La4Ni4Ge2AsP (Imm2, No. 44) (+2.4% uniaxial deformation along [010]) was studied in DFT-r2SCAN, where its electronic density of states near the Fermi level (within about 0.4 eV) equals 0.665 states/eV per atom, its strain energy per atom equals 3.754 meV/atom and its uniaxial tensile stress (negative in compression) equals 2.481 GPa. Within DFT-PBEsol, Fe5Ge2Si (Fmmm) (remark: not the ground state) is found to have an electronic density of states near the Fermi level (within about 0.4 eV) of 0.796 states/eV per atom and a highest spin magnetic moment among all atomic sites of 2.751 Bohr magnetons. Within DFT-r2SCAN, Cs6RbKHg4P4 (Cm, No. 8) (lattice parameters set to Cs6RbKAu4P4 values) is found to have an electronic density of states near the Fermi level (within about 0.4 eV) of 0.327 states/eV per atom. Within DFT-r2SCAN, TaNiGe (Pnma, No. 62) is found to have an electronic density of states near the Fermi level (within about 0.4 eV) of 0.527 states/eV per atom. Ru2BC (P-6m2, No. 187) was studied in vdW-DF-cx, where its electronic density of states near the Fermi level (within about 0.4 eV) equals 0.388 states/eV per atom. Within DFT-r2SCAN, Mg3CdSnO6 (R3m, No. 160) is found to have an electronic density of states near the Fermi level (within about 0.4 eV) of 0.277 states/eV per atom. Within SG4, WMoRe2Te8 (Imm2) (remark: doubtful: the average over energy may be far from the value at the Fermi level itself, and can even change the other way) is found to have an electronic density of states near the Fermi level (within about 0.4 eV) of 0.569 states/eV per atom. Sn4SeS3Te4 (Cm, No. 8) (+1.2% [010]/[100] shear strain) was studied in rev-vdW-DF2, where its electronic density of states near the Fermi level (within about 0.4 eV) equals 0.350 states/eV per atom, its strain energy per atom equals 0.112 meV/atom and its shear stress τ equals 0.108 GPa.